| Compound | Symmetry | System | Functional | Remark | ¹⁷O NQCC [MHz] |
|---|---|---|---|---|---|
| o-HfO$_2$ | Pca2$_1$ | complex formed by a Sr-for-Hf substitution and a vacancy on the O sublattice, charge +1, spin 1/2, on the O site with 3 Hf at a mean 2.10 Å, about C1 symmetry, nucleus: O with 3 Hf at 2.12 to 2.16 Å and 1 Sr at 2.72 Å, 2.66 Å from the atom with the most spin | PBEsol on HSE06 geometries | this charge is never the stable one; the electron may be partly the host's own; the sign means little, as η is near 1 | 1.60 |